Computed values

## LaPt$_2$GeSn (Pmm2)
PET-MAD-S 1.6 (machine-learned potential) results
lowest optical phonon at the zone centre (negative if imaginary): -39.26 cm⁻¹

## Nb$_2$Mo (P$\bar{3}$m1)
DFT (PBEsol) results
lowest optical phonon at the zone centre (negative if imaginary): 176.1 cm⁻¹

## TlPbI3 (Pm-3m), at 6 GPa
PET-MAD-S 1.6 (machine-learned potential) results
lowest optical phonon at the zone centre (negative if imaginary): -44.29 cm⁻¹

## LiScN2O7 (C2, no. 5)
SevenNet-0 (machine-learned potential) results
lowest optical phonon at the zone centre (negative if imaginary): -442.4 cm⁻¹

## HfV$_3$O$_8$ (Pmmm)
PET-OMat-S (machine-learned potential) results
lowest optical phonon at the zone centre (negative if imaginary): 35.03 cm⁻¹

## trigonal Se (P3$_2$21), at 2 GPa
PBE+D3(BJ) results
lowest optical phonon at the zone centre (negative if imaginary): 137.7 cm⁻¹

## Ge$_3$Si (P$\bar{6}$m2), +3% axial strain along [0001] at fixed cross-section
DFT (LDA) results
lowest optical phonon at the zone centre (negative if imaginary): 53.35 cm⁻¹

## W3MoSe6Te2 (Pmm2)
PET-OMat-S+D3(BJ) (machine-learned potential) results
lowest optical phonon at the zone centre (negative if imaginary): 21.93 cm⁻¹

## Ba$_3$Si$_2$ (P4$_3$2$_1$2)
DFT (PBEsol) results
lowest optical phonon at the zone centre (negative if imaginary): 33.26 cm⁻¹

## InScN2 (P-4m2), on the lattice of GaScN2
DFT (PBEsol) results
lowest optical phonon at the zone centre (negative if imaginary): 121.9 cm⁻¹
mean electronic relative permittivity: 6.583

## half-Heusler HfNiSi, under biaxial strain of -2.25% in the (001) plane, other dimensions fixed
DFT (PBE) results
lowest optical phonon at the zone centre (negative if imaginary): 251.0 cm⁻¹

## SrTi$_2$SnO$_6$ (Fm$\bar{3}$m)
SevenNet-0 (machine-learned potential) results
lowest optical phonon at the zone centre (negative if imaginary): -191.8 cm⁻¹